We ran DFT-PBEsol on YbPdPb [P-62m] and found that its density of states within about 0.2 eV of the Fermi level is 2.599 states/eV per atom.
We ran HSE06+D3(BJ) on neutral S on the Se site (SSe) (site 3 of 7) in HfSn4S3Se7 [#156] (45-atom cell) and found that its theoretical widest gap near the Fermi level is 0.950 eV and its theoretical gap between filled and empty levels is 0.950 eV.
We ran rev-vdW-DF2 on TaO2I [#63] and found that its hole mass (harmonic mean over directions) is 0.754 m_e.
When tavorite LiNiSO4F is calculated with PBEsol+U, the theoretical widest gap near the Fermi level is 3.939 eV and the theoretical gap between filled and empty levels is 3.939 eV.
We ran HLE16 on a (1 0 0)-oriented surface of Sr2CdAs2 [#36] (8.8 Å film) and found that its ionization energy is 4.25 eV.
We ran DFT-PBEsol on ordered AlP0.8Sb0.2 [#12] and found that its volume is 17.4 Å³ per atom.
We ran HSEsol on a (1 1 0)-oriented surface of Y3Cu4Zn2 [#12] (11.6 Å film) and found that its density of states within about 0.2 eV of the Fermi level is 0.588 states/eV per atom.
When a neutral vacant Sc site (VSc) in LaScZn2 [#123] (32-atom cell) is calculated with DFT-r2SCAN, the mean outward shift of the defect site's first shell of neighbours is -0.106 Å and the largest shift of a host atom is 0.154 Å.
When Sn4TeS7 [Fmm2] is calculated with HSE06+D3(BJ), the electron effective mass is 0.21 electron masses.
We ran BLYP on the (100) surface of AgAuCuSn [P21/m] (10.2 Å film) and found that its theoretical band gap is 0.00 eV.
We ran DFT-PBEsol on the (010) surface of In4Bi [C2/m] (7.0 Å film) and found that its density of states within about 0.2 eV of the Fermi level is 0.466 states/eV per atom.
When Ga at the Si position (GaSi) (site 3 of 4) in SnGeSi4N8 [#6] (1 in 8) is calculated with DFT-PBEsol, the lattice constant a is 7.913 Å, the lattice constant b is 3.038 Å, the lattice constant c is 7.995 Å, the mean distance from the doped site to its 4 nearest neighbours is 1.867 Å and the change in volume per atom is 2.271 %.
We ran DFT-r2SCAN on vanadium at the Ge position in Ti4Co7Ge6 [#229] (1 in 12) and found that its lattice constant a is 7.584 Å, its mean distance from the doped site to its 5 nearest neighbours is 2.477 Å and its change in volume per atom is -0.249 %.
We ran DFT-HSE06 on a (1 1 0)-oriented surface of Ir3Ni [#123] (5.7 Å film) and found that its work function is 5.29 eV.
When a sheet of WMo2ReSe8 [#6] (3 layers) is calculated with r²SCAN+D3(BJ), the cleavage energy is 0.49 J/m².
We ran optPBE-vdW on a neutral vacant As site (VAs) (site 1 of 2) in Ga3NPAs [#156] (36-atom cell, from the pure elements) (remark: doubtful: it includes the strain energy of another functional's geometry) and found that its formation energy is 1.28 eV.